Task: estimate the harmonic transition-state theory on r2SCAN+rVV10//rev-vdW-DF2 result for N2H4* → NH2NH* + H* on Mo(321) precovered with 3.0 (CH3)3CN/nm² (1.67 nm² of surface per periodic cell) (remark: the same calculation in rev-vdW-DF2 missed its lab check on clean surfaces' barriers; the layer has a lower arrangement that the search missed; the search may have missed a lower arrangement of the layer).
Answer: decadic logarithm of the forward rate coefficient in s⁻¹ at 200 °C 9.0, decadic logarithm of the forward rate coefficient in s⁻¹ at 300 °C 9.8 and decadic logarithm of the forward rate coefficient in s⁻¹ at 400 °C 10.4

Task: estimate the harmonic transition-state theory on RPBE//rev-vdW-DF2 result for the reaction Ru(CH2CHCHCH2)(PhEt)* + O* → Ru(PhEt)* + CH2CHCHCH2O* on Ru(0001) precovered with 7.5 O per nm² (1.59 nm² cell, PhEt: ethylbenzene) (remark: an adsorbate's ring lies on the surface, and has nearly left its metal; an adsorbed state may be short-lived; the barrier may be far too high, as the path may not begin at the reactant's lowest pose; only an estimate, as no saddle converged; may be too fast, as any rise to the separated fragments isn't counted).
Answer: log10 k_fwd (s⁻¹ per site, unit coverages) at 200 °C -4.8, log10 k_fwd (s⁻¹ per site, unit coverages) at 300 °C -1.5 and log10 k_fwd (s⁻¹ per site, unit coverages) at 400 °C 0.8